## In2O3 (Ia-3) with Sb on 3.12% of the In sites (9.5×10²⁰ cm⁻³), periodic array of neutral dopants, site beside 6 O, at the undoped r2SCAN lattice, site symmetry -3, no spin-orbit coupling
HSE06 on r2SCAN geometries results
remark: not checked against measurements; another form is close in energy, and other methods may prefer it
free-electron count per dopant: 2